| Formula | Symmetry | System | Functional | Volume [Å3/atom] |
|---|---|---|---|---|
| MgCdTe2 | Amm2 | - | SOGGA | 33.1 |
| Au2Al2Se3Te | C2 | P = 4 GPa | r2SCAN | 23.2 |